Calculated properties

formula  space group  functional  unit-cell edge length a [Å]  b-axis lattice constant [Å]  c-axis lattice parameter [Å]  D_calc [g/cm^3]  average nearest-neighbor distance ⟨d_NN⟩ [Å]  β (conventional cell) [deg]
TiTa₂W₅ intermetallic  Pm  DFT-r2SCAN  5.502  4.531  5.542  16.91  2.743  109.2